| Formula | Symmetry | Method | Volume [Å³/atom] |
|---|---|---|---|
| ZrCd2 | I41/amd | DFT-r2SCAN | 21.3 |
| AlCoCuMn | F-43m | DFT-HSE06 | 13.3 |